Crystal, Case, Functional, Remark, Adsorption energy of the reacted state relative to the gas-phase molecule (negative if exothermic) [eV]
SiCl₄ on hydroxylated w-ZnO(0001) with 5.6 bridge-bonded OH per nm², "coverage 0.92 per nm², reacted: split into SiCl3 (on O) and Cl (on Zn), 1 Si-Cl bond opened", HSE06-D3//r²SCAN+rVV10, not checked against measurements; the slab has an unscreened polarization field; other products may be lower, -3.79